DFT results

## bare amorphous HfO2, C atom (bonded to 2 H, O and C) of intact adsorbed EtOH, coverage 0.84 per nm²
HSE06 ΔSCF on r2SCAN+rVV10 geometries results
remark: not checked against measurements; one small patch, and a learned potential made the glass; at best metastable, as a reacted form is lower
shift in C 1s binding energy relative to C bonded to 2 H, O and C in gas-phase ethanol: -0.37 eV

## OH-terminated α-cristobalite SiO₂(101) with 4.9 single Si-OH groups per nm², band of the O-H stretch of hydrogen-bonded OH bonded to Si (the lower in wavenumber of 2 such; one mode per cell) at the reacting site after the step O-SiMe3* + SiH2(NEt2)2 → O-SiH2(NEt2)* + SiMe3(NEt2) (earlier: SiMe3(NMe2) binds at O-H and loses NMe2 as HNMe2), supercell cross-section 1.6 nm²
rev-vdW-DF2 results
remark: such values missed their lab check in r2SCAN+rVV10; the product may have lower forms
band position (harmonic approximation): 2779 1/cm